crystal; space group; system; method; result; measured
Sn4Ir; Ccce, No. 68; -; HSE06; N(E) within ~0.4 eV of EF 0.303 states/eV per atom; -
PtCuSc3; P2/c, No. 13; superlattice with a 2 + 2 repeat; r2SCAN; "average distance between Pt and its 8 nearest neighbours 2.791 angstrom; average distance between Cu and its 8 nearest neighbours 2.803 angstrom"; -
Mo2Ta; Fd-3m, No. 227; -; MS-B86bl; N(E) within ~0.4 eV of EF 0.938 states/eV per atom; -
V4InGaC2; P-3m1; 2 + 2 superlattice; r2SCAN; ΔEf -0.53 eV atom⁻¹; -
FeRu2Sc3; Cmmm, No. 65; -; HISS; magnetic moment 0.33 μB/atom; -
ZnInPO; Pmc21; -; PBEsol; N(E) within ~0.4 eV of EF 0.104 states/eV per atom; -
2H-GaCuO2; -; -; HSE06; calculated band gap Eg 2.42 eV; GaCuO2 (phase not stated): optical gap = 3.6 eV (direct absorption edge, at F and L points)
NiTa; Pmma, No. 51; -; AM05; N(E) within ~0.4 eV of EF 0.953 states/eV per atom; -